First-principles data

compound & symmetry & system & theory & remark & result \\
\hline
cubic HgAt & F-43m & - & DFT (PBEsol) & without LO-TO splitting & ω_max(Γ) 62 1/cm \\
monoclinic Na2SnZrTe4 & P2/m & - & DFT (r2SCAN) & - & V/N 30.8 A^3/atom \\
tetragonal Au2AgZn & P4/mmm & - & DFT (PBEsol) & - & lowest ω_opt(Γ) (< 0 if imaginary) 63.38 1/cm \\
tetragonal LaAgOSe & P4/nmm & - & SevenNet-l3i5 (machine-learned potential) & - & V/N 20.4 A^3/atom \\
trigonal Ca2TeCl2 & P-3m1 & - & DFT-LDA & - & θ_D from the mean sound velocity 273.7 K \\
hexagonal Mo3N & P6322 & - & DFT (PBEsol) & - & formation enthalpy -0.30 eV/atom \\
orthorhombic Ti3VSi2 & Cmmm & - & SevenNet-l3i5 (machine-learned potential) & doubtful: it relaxed to a cell whose proportions differ from the given one's by over 8% & lowest ω_opt(Γ) (< 0 if imaginary) 137.9 1/cm \\
Mn5Si & Cmmm & at 6 GPa & PET-OMat-S (machine-learned potential) & - & V/N 10.7 A^3/atom \\
rhombohedral ordered PbSe0.8Te0.2 & R-3m & - & HISS & doubtful & directionally averaged hole effective mass (harmonic mean) 0.129 m₀ \\
CaCu4As2 & R-3m & +2.25% shear strain between [0001] and [1-100] & DFT (r2SCAN) & - & average nearest-neighbor distance 2.509 Å; shortest bond length from Cu to its first coordination sphere 2.427 Å; distance from Cu to its farthest first-shell neighbor 3.091 Å \\
tetragonal LuMgNO & P4/mmm & +1% biaxial strain in the (110) plane & rev-vdW-DF2 & - & V/N 12.2 A^3/atom \\
Ga2S2Te & Cc & +1.5% uniaxial strain along [100] & DFT (r2SCAN) & - & V/N 26.3 A^3/atom \\